DFT results

Calculations on SrCaCo4O4 (No. 97) with DFT-PBEsol yield a D(E) averaged from about 0.2 eV below to about 0.2 eV above E_F of 0.323 states/eV per atom, a spin polarisation in the vicinity of the Fermi level of -59.12 % and a highest spin magnetic moment among all atomic sites of 0.873 μB.
Calculations on Au2MoO4 (No. 227) with DFT-HSE06 yield a calculated energy gap of 2.0 eV.
Calculations on MoCr4Al (F-43m) with DFT-HSE06 yield a calculated energy gap of 0.0 eV.
Calculations on Zr4Au4AlGa3 (No. 215) with mTASK yield a photon energy at which the absorption coefficient reaches 10 μm⁻¹ of 1.501 eV, a reflectance at 589 nm of 47.84 %, a 589 nm refractive index of 5.158, an imaginary refractive index (589 nm) of 1.278, a 193 nm refractive index of 1.365 and an imaginary refractive index (193 nm) of 1.790.
Calculations on PbGe2Br6 (No. 12) with mTASK (remark: doubtful) yield a hole effective mass m_h* harmonically averaged over directions of 1.294 m_0.
With r²SCAN+rVV10, we obtain for GaBNP (No. 12) a m_e* of 0.43 m_0.
With DFT-r2SCAN, we obtain for ScTe2 (No. 71) (+1% uniaxial strain along [010]) a mean atomic volume of 28 A^3/atom.
Calculations on Ga3AlPSb3 (No. 160) with PET-OMAD-S (machine-learned potential) yield a compression modulus of 53 GPa.
With rVV10, we obtain for CsCoS2 (R3m) a formation energy per atom of -0.7 eV per atom.
With DFT-HSE06, we obtain for NpCo2Ge2 (No. 139) a spin polarisation in the vicinity of the Fermi level of 44.96 % and a highest spin magnetic moment among all atomic sites of 3.419 μB.
Calculations on CSe2 (No. 136) with r²SCAN0 yield a calculated minimum direct energy gap of 4.171 eV.
With MACE-MPA-0 (machine-learned potential), we obtain for RuGaO4 (P21/c) a G_H of 68.99 GPa, a VRH Young's modulus of 182.9 GPa, a Poisson's ratio (Voigt–Reuss–Hill average) of 0.326, a longitudinal wave speed c_L in a polycrystal of 6.642 km/s, a speed of sound (shear waves, polycrystal) of 3.377 km/s and a Debye characteristic temperature from elastic data of 510.7 K.
Calculations on NiAg2CuO4 (No. 10) (+1% biaxial strain in the (001) plane) with MS0 yield a D(E) averaged from about 0.2 eV below to about 0.2 eV above E_F of 0.261 states/eV per atom, a spin polarisation in the vicinity of the Fermi level of 5.76 % and a highest spin magnetic moment among all atomic sites of 0.941 μB.
Calculations on Nb2Co3Cu (R-3m) (+2% biaxial strain in the (10-10) plane) with DFT-r2SCAN yield a mean atomic volume of 13 A^3/atom.
Calculations on CdHg4Se2Te3 (No. 119) with DFT-r2SCAN yield a G_H of 13.09 GPa, a VRH Young's modulus of 35.68 GPa, an elastic stiffness constant C11 of 67.20 GPa, an elastic stiffness constant C12 of 25.89 GPa, an elastic stiffness constant C13 of 38.30 GPa and an elastic stiffness constant C33 of 52.45 GPa.
With rev-vdW-DF2, we obtain for Ru2SiGe (No. 164) (remark: doubtful: it includes the strain energy of another functional's geometry) a formation energy per atom of -0.4 eV per atom.